DFT results

- rock-salt zinc monoxide (space group Fm-3m, #225): DFT-PBE theoretical band gap 0.94 eV [lab value: ZnO (P63mc): band gap = 3.3 eV (298 K)]
- Ga6Co7Mn2La3 (space group Cmmm, #65): DFT-PBE lattice constant a 9.157 Å, lattice constant b 16.04 Å, lattice constant c 3.933 Å
- Al6AuCo (space group P-6m2, #187): DFT-PBEsol volume 15.7 Å³ per atom
- NbTaAg2O6 (space group R3, #146), pressure: 6 GPa: DFT-PBE theoretical smallest direct gap 1.827 eV
- corundum vanadium trioxide, -3% (10-10) biaxial strain: DFT-PBEsol lattice constant c 13.82 Å, density 5.430 g/cm³, mean distance to the nearest neighbour 1.921 Å, shortest distance from V to its first shell of neighbours 1.919 Å, longest distance from V to its first shell of neighbours 2.012 Å, strain normal to the (10-10) plane 3.671 % [lab value: unstrained V2O3 (R-3c): density = 4.87 g/cm³ (293 K); unstrained V2O3 (karelianite, R-3c): a = 4.99, c = 13.98 Å]
- Cd6Se5Te (space group P3m1, #156): DFT-PBE shear modulus (Hill average) 13.84 GPa, Young's modulus (Hill average) 37.45 GPa, elastic constant C11 61.82 GPa, elastic constant C12 35.76 GPa, elastic constant C13 29.17 GPa, elastic constant C33 70.21 GPa
- ZrTi2SrO6 (space group P4/mmm, #123): SevenNet-l3i5 (machine-learned potential) lowest optical phonon at the zone centre (negative if imaginary) -250.0 cm⁻¹
- V2GdYO6 (space group P4/mmm, #123), constrained to the LaGdV2O6 lattice: vdW-DF-cx+U (remark: doubtful) net magnetic moment 0.95 μB per atom
- ordered Zr0.25Ti0.75N (space group I4/mmm, #139): DFT-r2SCAN (remark: doubtful: it includes the strain energy of another functional's geometry) formation energy -1.91 eV per atom
- Ba6SiGeO10 (space group I-42m), -1% biaxial strain in the (110) plane: rigid-ion Morse (force field) volume 17.1 Å³ per atom
- ReTaW2S8 (space group P-6m2, #187), uniaxially strained by +1% along [11-20]: r²SCAN+D3(BJ) volume 18.4 Å³ per atom
- SnGeS2 (space group Pmc21): MS2 hole mass (harmonic mean over directions) 0.538 m_e
- In3BP4 (space group P-43m, #215): HSE06@PBE theoretical smallest direct gap 1.695 eV
- rutile tin(IV) oxide, [100]–[001] shear strain: +1.5%: PBE+SOC lowest optical phonon at the zone centre (negative if imaginary) 109.3 cm⁻¹
- SnPtS4 (space group Imma), +1.5% shear strain between [100] and [010]: DFT-PBEsol hole mass (harmonic mean over directions) 0.645 m_e, energy relative to the unstrained cell 0.311 meV/atom, shear stress 0.306 GPa
- SnSiO4 (space group Cmmm), +1.5% biaxial strain in the (010) plane: DFT-PBEsol energy relative to the unstrained cell 9.294 meV/atom, mean in-plane stress, positive in tension 10.05 GPa